Calculated properties

AgCuZn2Au2Si2Te8 [P-4]; DFT (r2SCAN); crystallographic density Dx 6.42 g/cm^3; energy relative to the most stable decomposition products 40 meV/atom; cohesion energy 2.95 eV/atom
ScPtAs [F-43m]; DFT (r2SCAN); crystallographic density Dx 9.08 g/cm^3; energy relative to the most stable decomposition products 16 meV/atom; cohesion energy 5.45 eV/atom; density of states at the Fermi level 0.00 per eV per atom
Ra6TmAc(BO3)6 [R-3]; DFT (r2SCAN); crystallographic density Dx 6.92 g/cm^3
iron antimonate [Cmmm]; r²SCAN+U; crystallographic density Dx 6.01 g/cm^3; energy relative to the most stable decomposition products -75 meV/atom [experiment: FeSbO4 (rutile, P42/mnm): density = 6 g/cm³ (powder)]
Cs2HgSiTe4 [C2/c]; r²SCAN+rVV10; crystallographic density Dx 5.10 g/cm^3; energy relative to the most stable decomposition products -1 meV/atom; cohesion energy 2.81 eV/atom
aluminum arsenate [Cmmm]; DFT (r2SCAN); crystallographic density Dx 5.13 g/cm^3; energy relative to the most stable decomposition products 11 meV/atom; cohesion energy 5.14 eV/atom [experiment: AlAsO4 (P3121): density = 3.25 g/cm³]
PaH [Fm-3m]; DFT-PBEsol; crystallographic density Dx 13.58 g/cm^3; energy relative to the most stable decomposition products 188 meV/atom; density of states at the Fermi level 1.92 per eV per atom
Sr9Ni7O21 [R-3c]; r²SCAN+U; crystallographic density Dx 5.49 g/cm^3; energy relative to the most stable decomposition products 3 meV/atom
hausmannite (manganese(II,III) oxide); r²SCAN+U; crystallographic density Dx 4.80 g/cm^3; energy relative to the most stable decomposition products -57 meV/atom [experiment: density = 4.7 g/cm³ (hausmannite, printed as specific gravity)]
Cu6SnTa6SiO22 [R-3]; r²SCAN+U; crystallographic density Dx 8.05 g/cm^3; energy relative to the most stable decomposition products 42 meV/atom
Zr5Al3C7 [P3m1]; DFT (r2SCAN); crystallographic density Dx 5.51 g/cm^3; energy relative to the most stable decomposition products 22 meV/atom; cohesion energy 6.92 eV/atom; density of states at the Fermi level 0.07 per eV per atom
Cr2F5 [C2/c]; r²SCAN+U; crystallographic density Dx 3.70 g/cm^3; energy relative to the most stable decomposition products 10 meV/atom
Cs2CdTiO4 [Pca2_1]; r²SCAN+U; crystallographic density Dx 5.00 g/cm^3; energy relative to the most stable decomposition products 22 meV/atom
ordered W0.5Mo0.5O3 [R-3]; r²SCAN+U; crystallographic density Dx 6.05 g/cm^3; energy relative to the most stable decomposition products 69 meV/atom
ordered BeSe0.2S0.8 [I-4m2]; DFT (r2SCAN); crystallographic density Dx 2.79 g/cm^3; energy relative to the most stable decomposition products 10 meV/atom; cohesion energy 4.48 eV/atom
Y3PN4 [R3m]; DFT (r2SCAN); crystallographic density Dx 5.39 g/cm^3; energy relative to the most stable decomposition products 158 meV/atom; cohesion energy 5.92 eV/atom